Q: What does ωB97M-V/SMD//B3LYP-D4 give for the intermediate in the aqueous oxidation of the Si-Sb bond of SiH2(OH)-SbH2 (a cluster model of antimony-doped silicon) by peracetic acid (3 further explicit waters, etchant at 1 mol/L, multistep oxidation; at this point: adduct)?
A: The Wiberg index of the scissile Si–Sb bond to the leaving group is 0.85, the charge of the central Si in Knizia's intrinsic atomic orbital scheme is 0.95 e and the partial charge on the leaving antimony from intrinsic atomic orbital analysis is 0.08 e.